With GGA-PBE, we obtain for PbSiGe$_{2}$ [P3m1] (biaxially strained by +1.6% in the (0001) plane) a volume of 28 Å³ per atom.